Calculated properties

compound	system	functional	kinetic energy of Mo along the surface normal at t = 146.1 fs [eV]	kinetic energy of Mo along the surface normal at t = 192.81 fs [eV]	kinetic energy of Mo along the surface normal at t = 252.26 fs [eV]
pristine Mo(110) after an uptake of 1.2 S atoms nm⁻²	recoil ejection of Mo from the surface, kick along the outward normal to the Mo atom, which has 10 Mo-Mo and 1 Mo-S bonds to the surface and lies 1.66 Å below the highest atom, 0.84 nm² cell at 0 K, one trajectory after a recoil of 7.748 eV	r²SCAN molecular dynamics	0.76	0.42	0.26